DFT results

Within hybrid DFT (HSE06), triclinic C$_{12}$H$_{14}$N$_{4}$O$_{5}$ [P-1] is found to have a calculated min. direct gap of 2.83 eV and a calculated electronic band gap E$_{g}$ with SOC included of 2.82 eV.

Within r2SCAN+rVV10 shifted to the HSE06 gap, triclinic As$_{4}$CuH$_{10}$O$_{16}$ [P-1] is found to have a photon energy hν at the 1 per micron onset of direct absorption of 4.83 eV, a calculated blueshift of the absorption onset from the bandgap of 0.23 eV, a photon energy hν at the 10 per micron onset of direct absorption of 6.11 eV, an optical absorption coefficient for vertical transitions at a wavelength of 589 nm of 0.00 per μm and a photovoltaic efficiency limit of a 0.5 μm film from direct optical transitions of 0.0 %.

Within DFT (r2SCAN), tetragonal BiGePd$_{6}$ [P4/mmm] is found to have an unsigned quadrupole coupling constant (QCC) of Bi of 139 MHz and a highest nuclear quadrupole resonance frequency of bismuth of 23.1 MHz.

Within DFT (r2SCAN), Hf5CoZn4 [P4/mmm] is found to have a Hf 5d PDOS per atom integrated over occupied states of 3.5, an occupied Hf 5d band centre relative to E$_{F}$ of -2.06 eV, a Co 3d PDOS per atom integrated over occupied states of 7.7, an occupied Co 3d band centre relative to E$_{F}$ of -2.52 eV, a Zn 3d PDOS per atom integrated over occupied states of 9.9 and an occupied Zn 3d band centre relative to E$_{F}$ of -7.42 eV.

Within r2SCAN+rVV10, orthorhombic CrTe$_{2}$ (chromium ditelluride) [Cmce] is found to have a real part ε$_{1}$ of the complex permittivity for 633 nm light of 4.5 and an imaginary permittivity ε″ at 633 nm of 8.3.

Within DFT (r2SCAN), triclinic CuLu$_{2}$O$_{14}$S$_{2}$Te$_{2}$ [P-1] is found to have a shear modulus of elasticity of 27.2 GPa, a modulus of elasticity in tension of 69.0 GPa, a ν of 0.27, a crystallographic density D$_{x}$ of 5.38 g/cc, a bulk modulus of 46.2 GPa and a Ranganathan–Ostoja-Starzewski anisotropy index of 1.4.

Within DFT (r2SCAN), orthorhombic AmO$_{9}$P$_{3}$ [C222$_{1}$] is found to have a net magnetic moment μ of 0.00 Bohr magnetons per atom.

tetragonal Bi$_{2}$CoO$_{6}$ [P4$_{2}$/mnm] was studied in r2SCAN+U, where its nearest-neighbour bond length d(Co–O) equals 2.05 Å and its nearest-neighbour bond length d(Bi–O) equals 2.11 Å.

orthorhombic Ca$_{2}$IrSi$_{3}$ [Fmmm] was studied in DFT (r2SCAN), where its absorption cross section per unit volume of a small sphere in water from 400 to 700 nm equals 18 μm²/μm³ and its absorption cross section per unit volume of a small sphere in water from 700 to 1350 nm equals 5.3 μm²/μm³.

Within DFT (r2SCAN), tetragonal CFeMgSc$_{2}$ [P4/mmm] is found to have a partial DOS of Sc 3d states at E$_{F}$ per eV and Sc atom of 0.45, a partial DOS of Fe 3d states at E$_{F}$ per eV and Fe atom of 0.35 and a partial DOS of C 2p states at E$_{F}$ per eV and C atom of 0.051.

Within r2SCAN+rVV10, triclinic C$_{16}$H$_{8}$F$_{4}$I$_{2}$N$_{4}$ [P-1] is found to have an elastic modulus c$_{11}$ of 27.2 GPa, an elastic modulus c$_{12}$ of 22.1 GPa, an elastic modulus c$_{13}$ of 11.7 GPa, an elastic modulus c$_{22}$ of 37.3 GPa, an elastic modulus c$_{23}$ of 14.8 GPa and an elastic modulus c$_{33}$ of 15.1 GPa.

Within DFT (r2SCAN), orthorhombic AgHg$_{2}$O$_{4}$P [Pbam] is found to have a shear modulus of elasticity of 26.0 GPa, a modulus of elasticity in tension of 69.4 GPa, a ν of 0.34, a crystallographic density D$_{x}$ of 8.02 g/cc, a bulk modulus of 62.3 GPa and a Ranganathan–Ostoja-Starzewski anisotropy index of 1.3.

Within r2SCAN+rVV10, monoclinic Na$_{3}$PaTe$_{6}$Ti$_{2}$ [C2/m] is found to have a Pa local moment of 0.88 Bohr magnetons and a Ti local moment of 1.28 Bohr magnetons.

LaMg4Pd [Pmma] was studied in DFT (r2SCAN), where its spectral width of the hyperbolic regime equals 0.00 eV and its interband ε$_{2}$ averaged over 800–2500 nm equals 42.

tetragonal MgVZn$_{6}$ [P4/mmm] was studied in DFT (r2SCAN), where its ρλ along the worst axis equals 30.2 ×10⁻¹⁶ Ω m².

cubic Co$_{7}$Ni [Fm-3m] was studied in DFT (r2SCAN), where its partial DOS of Co 3d states at E$_{F}$ per eV and Co atom equals 0.70 and its partial DOS of Ni 3d states at E$_{F}$ per eV and Ni atom equals 0.56.